FrRa2Cr2F11 (I4/mmm, No. 139) by r2SCAN+U => mn* parallel to the (001) plane 9.9 m_e, effective electron mass in the c direction 3.2 m_e
Au2TeSe (Cm) by r2SCAN+rVV10 (remark: metallic, and in good metals electrons carry most of the heat) => bulk-to-shear modulus ratio 2.76, longitudinal elastic wave velocity (vl) 2.13 km/s, shear wave velocity 1.05 km/s, vm 1.18 km/s, Debye temperature (ΘD) 121 K, minimum lattice thermal conductivity κ_min 0.28 W/(m·K)